{"formula": "hexagonal ordered MnSe0.5Te0.5", "sg": "P-6m2", "xc": "LAK", "remark": "doubtful: it includes the strain energy of another functional's geometry", "ΔHf [eV per atom]": -0.53}
{"formula": "Zn2SSe", "sg": "P3m1", "xc": "LDA", "calculated minimum vertical band gap [eV]": 1.637}
{"formula": "cubic Ti4CN3", "sg": "Pm-3m", "case": "at 10 GPa", "xc": "GGA-PBEsol", "remark": "without LO-TO splitting", "top zone-centre optical mode [1/cm]": 654}
{"formula": "trigonal PbSi3C3Sn", "sg": "P3m1", "case": "+4.5% shear strain between [1-100] and [0001]", "xc": "r2SCAN+rVV10", "calculated E_gap [eV]": 0.00}